Compound, Symmetry, System, Theory, Remark, Result
anatase TiO₂:Zr (1 Zr_Ti per 8 f.u.), -, "(101) film at -2% biaxial strain, space group Cm, the ideal anatase cell's axes", DFT (PBEsol), "not checked against measurements; the cell is polar, so this may be a frozen ferroelectric's response; includes local shifts around the defects", polarization estimated from nominal ionic charges 2.0 μC/cm²
reaction Ru(acac)2(CO)2(g) + 3 N2H4(g) → Ru(s) + 6 HCN(g) + 6 CO(g) + 10 H2(g), -, acac: acetylacetonate, rev-vdW-DF2, "this method missed its lab check, putting depositions too far uphill", "reaction energy from total electronic energies 15.67 eV; free energy of reaction, ΔGr, at 200 °C and a partial pressure of 1 bar for each gas 0.49 eV; free energy of reaction, ΔGr, at 300 °C and a partial pressure of 1 bar for each gas -2.05 eV; free energy of reaction, ΔGr, at 400 °C and a partial pressure of 1 bar for each gas -4.61 eV"
isolated Kr⁰–Nb⁰ atom pair, -, "lowest-energy electronic solution found, classical scattering integral over the repulsive part of the pair potential, energy as ECM", scalar-relativistic r²SCAN, not checked against measurements, momentum-transfer cross section at 100 eV 5.00 Å²; momentum-transfer cross section at 300 eV 3.05 Å²; momentum-transfer cross section at 1000 eV 1.59 Å²; momentum-transfer cross section at 3000 eV 0.834 Å²
CH₃CCHCCH₂* → CH₃CCH* + CH₂C* on Al/Rh-terminated RhAl(110), -, -, RPBE//rev-vdW-DF2, not checked against measurements, ΔEr (each adsorbed species calculated separately) 0.04 eV
gas-phase reaction PtO → Pt + O, -, -, ωB97M(2)//PBE0-D3(BJ), not checked against measurements; spin-orbit coupling is treated only roughly; a ground state's spin is unsure, enthalpy of reaction at 298 K 359.7 kJ/mol
"one Cs atom on free-standing monolayer h-BN with a 21.8° tilt boundary of pentagons and heptagons, with B-B bonds", -, at the transition state for passing through, r²SCAN+rVV10, -, structural deformation energy of the sheet 10.94 eV
amorphous InGaZnO4, -, "O atom (bonded to 1 In and 2 Ga; 2.90 Å from the defect) at an O vacancy holding one H (charge +1; as H on metal; the missing O was bonded to 3 In and 1 Ga; nearest metals In at 2.2 Å, Ga at 2.3 Å, In at 2.3 Å, In at 2.7 Å and Ga at 3.6 Å)", LAK on r²SCAN geometries, such values missed their lab check; a learned potential made the glass, NQCC C_Q for ¹⁷O 4.73 MHz
isolated B⁰–Sr⁰ atom pair, -, "lowest-energy electronic solution found, classical scattering integral over the repulsive part of the pair potential, energy as ECM", scalar-relativistic r²SCAN, not checked against measurements, momentum-transfer cross section at 100 eV 2.52 Å²; momentum-transfer cross section at 300 eV 1.36 Å²; momentum-transfer cross section at 1000 eV 0.590 Å²; momentum-transfer cross section at 3000 eV 0.242 Å²
Ca2Pt2Ge, C2/c, "r2SCAN structure, axes b < c < a", LAK, -, average carrier speed at the Fermi level 5.30 ×10⁵ m/s
intralayer Cr interstitial in free-standing monolayer 2H-MoSe₂, -, -, r²SCAN+rVV10, the same atoms are lower as another defect; such values missed their lab check, "acceptor level (0/1−) above Ev 1.48 eV; acceptor level (0/1−) below Ec 0.09 eV; Fermi-level position of the 0/-1 charge-state transition, with the vacuum level as zero -4.10 eV"
reaction of Si(NH₂)₃–NHCH₃ (model compound for SiCN) with HF and the H₃O⁺ ion that cleaves the Si–N linkage in water, -, "reactants plus 3 explicit H2O, preformed etchant complex conc. 1 M, associative mechanism", ωB97M-V/SMD//B3LYP-D4, this method missed its lab check, "electronic energy of the reactant complex relative to the isolated reactants -128.6 kJ/mol; electronic energy of the first transition state (Si-O bond formation) relative to the separated reactants -111.0 kJ/mol; electronic energy of the first intermediate (adduct) relative to the separated reactants -168.2 kJ/mol; relative electronic energy of TS2 (3 H transfers, separated reactants as zero) -145.3 kJ/mol; relative electronic energy of the second intermediate (adduct, separated reactants set to zero) -188.6 kJ/mol; relative electronic energy of TS3 (transfer of 2 H, separated reactants = 0) -170.3 kJ/mol"
the reaction Al(N(CH3)2)(CH3)* → Al(CH3)* + N(CH3)2* on Mo(321), -, -, optB88-vdW//rev-vdW-DF2, the same calculation in rev-vdW-DF2 missed its lab check, activation barrier relative to the adsorbed reactant 0.13 eV
perovskite SrTiO₃:Zr (1 Zr_Ti per 4 f.u.), -, "film orientation: (110), biaxial strain: +2%, space group: P1, axes: pseudocubic with a ≤ b, single domain, temperature: 0 K, fixed strain", r²SCAN+rVV10 with PBEsol's Born charges and ε∞, "this method missed its lab check; for one orientation of the dopants; the cell is polar, so this may be a frozen ferroelectric's response; omits the quantum motion that keeps real SrTiO3 non-polar", "smallest principal static dielectric constant εs,min 44.6; median eigenvalue of the static permittivity tensor εs 69.5; static dielectric constant εs (largest principal component) 85.6"
one layer of pseudomorphic Pd on Cu(111), -, -, r²SCAN+rVV10, the added element's arrangement is assumed, work function 5.15 eV
the reaction CH3CH(CH2)OH* → CH3CH(CH)OH* + H* on Rh(111), -, -, rev-vdW-DF2, -, length of the breaking C-H bond in the transition state 1.57 Å; modulus of the imaginary harmonic frequency of the transition structure on a rigid slab 759 cm-1; q_Bader(ads) at the TS -0.14 e; zero-point energy contribution to the forward activation barrier -0.14 eV
the gas-phase dissociation Hf(CF3)(OMe)3 → Hf(OMe)3 + CF3, -, -, ωB97M-V//ωB97X-D3(BJ), not checked against measurements, D_0 3.63 eV
adsorbed layer of C atoms on Si-terminated NiSi₂(111), -, supercell area of 1.15 nm², rev-vdW-DF2, not checked against measurements; the surface itself rearranges, "ΔEf per adsorbate at 8.7 nm^-2 vs. CH₄(g) and H₂(g), mean 2.41 eV; ΔEf per adsorbate at 9.5 nm^-2 vs. CH₄(g) and H₂(g), mean 2.42 eV; ΔEf per adsorbate at 10.4 nm^-2 vs. CH₄(g) and H₂(g), mean 2.47 eV"
single Pb adatom on a free-standing pristine 1T-TiS₂ monolayer, -, -, RPBE on r²SCAN+rVV10 geometries, not checked against measurements, energy barrier for passing through the monolayer from the landing site 4.61 eV
aluminum nitride, -, "Wᵢ defect, neutral defect, directionally averaged", PBEsol (partly with r²SCAN force constants) + T-matrix and Boltzmann transport, "the same calculation in r2SCAN missed its lab check; from a small supercell, whose images affect the defect strongly", critical defect concentration for a 10% drop in κL at room temperature 1.7e+18 cm⁻³; critical defect concentration for a 50% drop in κL at room temperature 2.2e+19 cm⁻³
isolated Na⁰–V⁰ atom pair, -, "zero of energy at infinitely separated atoms, lowest electronic state obtained", scalar-relativistic r²SCAN, not checked against measurements, interatomic potential energy U(r) at r = 0.15 Å 8953.5 eV; interatomic potential energy U(r) at r = 0.2 Å 5116.7 eV; interatomic potential energy U(r) at r = 0.25 Å 3200.0 eV; interatomic potential energy U(r) at r = 0.3 Å 2158.9 eV; interatomic potential energy U(r) at r = 0.35 Å 1533.4 eV; interatomic potential energy U(r) at r = 0.4 Å 1080.6 eV
amorphous Ta₂O₅ with 4.7 OH/nm², -, "reaction O-H* + Ru(EtCp)2 → O-Ru(EtCp)* + EtCpH (Ru(EtCp)2 = bis(ethylcyclopentadienyl)ruthenium) at a full inhibitor layer of (dimethylamino)trimethylsilane (bound by SiMe3(NMe2) + H* → SiC3H9* + C2H7N; 3.9 per nm²), less one molecule per cell,, supercell area 1.27 nm², p_gas = 10 Pa", transition-state theory on HSE06-D3(BJ)//r²SCAN+rVV10, not checked against measurements; crowded by its periodic images; one patch of a glass that a learned potential made; the slab has a lower form; with estimated vibrations, "Arrhenius Ea of the reaction from the adsorbed state at 250 °C 2.82 eV; log10 k_fwd (k_fwd in s⁻¹, adsorbed reactant) at 250 °C -15.1"
cubic Laves phase CaPd₂, -, at the r2SCAN equilibrium geometry, DFT (PBEsol), -, "specific Sharvin conductance, (001) plane 0.544 ×10¹⁵ S/m²; specific Sharvin conductance, (110) plane 0.547 ×10¹⁵ S/m²; specific Sharvin conductance, (111) plane 0.533 ×10¹⁵ S/m²"
In-Zn-O in the amorphous phase (In:Zn at. ratio 1:5), -, "Zn atom (bonded to 4 O at 1.92 to 2.08 Å), pristine structure from quench run 2", r²SCAN with semicore states, such values missed their lab check; a learned potential made the glass, ⁶⁷Zn quadrupolar coupling constant C_Q 23.4 MHz
bare NiAl(110), -, "N atom (bonded to 2 Ni and 3 Al of the surface) of reacted NF3 (split into N (on Al and Ni) and 3 × F (on Al)), coverage 1.08 per nm²", PBEsol ΔSCF on r²SCAN+rVV10 geometries, not checked against measurements; other products may be lower, shift in N 1s core ionisation energy (binding energy plus adsorbate-free surface work function) relative to nitrogen attached to 3 F in NF₃ gas -12.50 eV
gaseous AlMe2(OH), -, name: hydroxodimethylaluminium, ωB97M-V//ωB97X-D3(BJ), the ion is at best metastable, proportion of Al 3p character in the extra electron's orbital in the optimised anion structure 41 %; proportion of Al 3s character in the extra electron's orbital in the optimised anion structure 17 %; proportion of H 1s character in the extra electron's orbital in the optimised anion structure 7 %; proportion of O 2p character in the extra electron's orbital in the optimised anion structure 4 %; excess-electron orbital weight outside the occupied free-atom shells (relaxed anion) 24 %; root-mean-square (RMS) radius of the orbital occupied by the extra electron in the geometry-optimized anion 2.7 Å
oxidative addition (OA) saddle point of the gas-phase reaction RhH(CO)₃ + H₂O → RhH₂(OH)(CO)₃, -, reaction path with spin multiplicity 1, ωB97X-D3(BJ), -, imaginary frequency ν‡ (absolute value) 1214 cm-1; q_Hirshfeld (first reactant fragment) 0.20 e
Al₂O₃ (amorphous) contacted on both sides by TaN(001), -, N atom (bonded to 1 Al at 2.06 Å and 5 Ta at 2.21 to 2.35 Å; in the electrode's outer plane) in a stack, r²SCAN ΔSCF, "atoms' shifts narrowly missed their lab check; one small model of the interface; the stack has a lower, rebuilt form", "binding energy of the nitrogen 1s core level from the Fermi energy, calibrated using one experimental line 397.81 eV; N 1s CLS vs. mean BE inside the electrode -0.19 eV"
"hydroxylated monoclinic ZrO2(-111), with 4.5 bridging OH per nm²", -, "reaction [C4H12NSi]* + Ru(EtCp)2 → EtCp* + [C4H12NSi]Ru(EtCp)* (Ru(EtCp)2 = bis(ethylcyclopentadienyl)ruthenium) at a full inhibitor layer of bis(dimethylamino)dimethylsilane (bound by SiMe2(NMe2)2 + H* → SiC4H12N* + C2H7N; 2.3 per nm²), 1.33 nm² cell", optB88-vdW//r²SCAN+rVV10, "not checked against measurements; from a constrained structure, not a true saddle; the reference layer relaxed to a lower form", ETS − E(separated reactants) 4.92 eV; activation barrier from the adsorbed state 5.70 eV
Ga₂O₃ with an amorphous structure, -, "O atom (bonded to 3 Ga at 1.85 to 1.92 Å) (the lower in coupling of 2 such), pristine structure from quench run 2", r²SCAN with semicore states, such values missed their lab check; a learned potential made the glass, NQCC C_Q for ¹⁷O 5.64 MHz
gaseous HfI4, -, 10 Pa in 100 Pa of N2, unimolecular rate theory on CCSD(T)//PBE0-D3(BJ), the same calculation in ωB97M-V missed its lab check on main-group rates, "log k upper limit (base 10, k in s⁻¹) for total one-step unimolecular decomposition at 100 °C -32.7; log k upper limit (base 10, k in s⁻¹) for total one-step unimolecular decomposition at 200 °C -22.4; log k upper limit (base 10, k in s⁻¹) for total one-step unimolecular decomposition at 300 °C -15.9; log k upper limit (base 10, k in s⁻¹) for total one-step unimolecular decomposition at 400 °C -11.5"
amorphous In-Ga-Zn oxide (In:Ga:Zn = 3:1:2), -, "Zn atom (bonded to 4 O; 2.82 Å from the defect) at interstitial H (charge -1; as H on metal; nearest metals In at 1.8 Å, Zn at 1.8 Å, In at 2.8 Å, Zn at 2.8 Å and Zn at 3.0 Å)", DFT (r2SCAN), such values missed their lab check; a learned potential made the glass; usually not the lowest form at this charge; includes a lasting rearrangement of the glass, ⁶⁷Zn quadrupolar coupling constant C_Q -16.5 MHz; asymmetry parameter η of the electric field gradient tensor 0.07
solution-phase reaction HF + Si(OH)(OSiH₃)₃ → SiF(OSiH₃)₃ + H₂O (solvent: water), -, "1 molar in pure water, molecules treated as undissociated, explicit solvent omitted", r²SCAN-D4/SMD//B3LYP-D4, checked against only a few measurements; the continuum hydrates HF too weakly, free energy of reaction ΔGr (T = 25 °C) -34.5 kJ/mol